Simulation summary

## NaAgGa2Te4 [I-42m]
PET-OMat-S+D3(BJ) (machine-learned potential) results
incompressibility: 36 GPa

## WTa2TiN4 [#156]
PET-OMAD-S (machine-learned potential) results
incompressibility: 308 GPa

## Pt2FeNi2Si2 [C2/m]
DFT (PBEsol) results
incompressibility: 209 GPa

## ordered FeCoPd2As0.5P1.5 [#42]
r2SCAN meta-GGA results
incompressibility: 183 GPa

## Ag4Pd3NiMg [#44]
SevenNet-l3i5 (machine-learned potential) results
incompressibility: 113 GPa

## ordered ZnS0.5Te0.5 [#122]
SG4 results
incompressibility: 62 GPa

## ordered RhNiAs0.5P0.5 [#99]
DFT (PBEsol) results
incompressibility: 232 GPa

## CoCuAl2 [Cmme]
EAM (force field) results
remark: doubtful: it relaxed to a cell whose proportions differ from the given one's by over 8%
incompressibility: 93 GPa